First-principles data

formula	symmetry	system	theory	result
C10H8Br2Cl2Bi2Pt	P-1	-	N12-SX	calculated direct band gap 0.811 eV
C6H15Cl3CuN2O	Pna21, No. 33	-	B1WC	maximum local spin moment 0.629 μB
titanium digermanide	I4/mmm, No. 139	on the lattice of MoGe2	HSE06	electronic density of states near the Fermi level (within about 0.2 eV) 0.635 states/eV per atom; mean magnitude of the group velocity on the Fermi surface 5.937 10⁵ m/s
Mg2Hg3S2Te3	Imm2, No. 44	at 6 GPa	r²SCAN	electronic density of states near the Fermi level (within about 0.2 eV) 0.277 states/eV per atom